Computed values

r2SCAN run on sapphire (Al₂O₃), H–C complex (Hᵢ–C_O), charge +1, C1 symmetry, atom: the defect's C, with 1 H, 1 O and 4 Al as neighbours finished: single-atom spring constant k_max along the stiffest direction with all other atoms clamped = 51.1 eV/Å², on-site force constant along the intermediate principal axis (all other atoms fixed) = 25.2 eV/Å², minimum principal value of the onsite force-constant tensor Φ_ii (all other atoms clamped) = 9.98 eV/Å²
r2SCAN run on diamond cubic Si (Fd3̄m), B at an interstitial site (Bᵢ), charge +1, C3v symmetry, atom: the defect's B, with 5 Si as neighbours finished: single-atom spring constant k_max along the stiffest direction with all other atoms clamped = 18.5 eV/Å², on-site force constant along the intermediate principal axis (all other atoms fixed) = 6.36 eV/Å², minimum principal value of the onsite force-constant tensor Φ_ii (all other atoms clamped) = 6.33 eV/Å²
r2SCAN run on monoclinic HfO2 (P21/c), W on Hf's site next to interstitial H, charge -1, C1 symmetry, atom: the defect's H, with 1 W as neighbours finished: single-atom spring constant k_max along the stiffest direction with all other atoms clamped = 17.8 eV/Å², on-site force constant along the intermediate principal axis (all other atoms fixed) = 5.35 eV/Å², minimum principal value of the onsite force-constant tensor Φ_ii (all other atoms clamped) = 1.97 eV/Å², ΔZPE (H − D, harmonic approximation) = 74 meV
r2SCAN run on beta-Si₃N₄ (P6₃/m), O–C complex (ON–CN), charge 0, Cs symmetry, atom: the defect's C, with 3 Si as neighbours finished: single-atom spring constant k_max along the stiffest direction with all other atoms clamped = 52.2 eV/Å², on-site force constant along the intermediate principal axis (all other atoms fixed) = 40.0 eV/Å², minimum principal value of the onsite force-constant tensor Φ_ii (all other atoms clamped) = 7.08 eV/Å²
r2SCAN run on 4H-SiC, C–C complex (CSi–CSi), 4H polytype, charge +2, C1 symmetry, atom: the defect's C with the shorter distance to its nearest C, with 4 C as neighbours (remark: the structure may be metastable in r2SCAN; the structure changed as it relaxed; further local modes may be missing) finished: single-atom spring constant k_max along the stiffest direction with all other atoms clamped = 33.4 eV/Å², on-site force constant along the intermediate principal axis (all other atoms fixed) = 23.4 eV/Å², minimum principal value of the onsite force-constant tensor Φ_ii (all other atoms clamped) = 9.89 eV/Å²
r2SCAN run on low quartz (SiO₂), vacancy–F complex (VSi–FO), charge +1, C1 symmetry, atom: the defect's O, with 1 O and 1 Si as neighbours (remark: further local modes may be missing) finished: single-atom spring constant k_max along the stiffest direction with all other atoms clamped = 33.3 eV/Å², on-site force constant along the intermediate principal axis (all other atoms fixed) = 19.8 eV/Å², minimum principal value of the onsite force-constant tensor Φ_ii (all other atoms clamped) = 7.20 eV/Å²